We ran CHGNet 0.3.0 (machine-learned potential) on cubic ordered Cs₀.₂₅Rb₀.₇₅Cl in #221 and found that its energy of mixing ΔE_mix (reference states: CsCl and RbCl, both in space group Fm-3m) is 5.753 meV atom⁻¹.